Simulation summary

- Σ3 (112) symmetric tilt grain boundary about the [1-10] axis in CsCl-type NiAl, with Co substituting for Ni, with 1.24 solute atoms per square nanometre: r2SCAN meta-GGA (remark: not checked against measurements; the solute's site lies off the boundary plane) most-stable-site segregation energy, bulk NiAl same-site reference, negative when bound -0.04 eV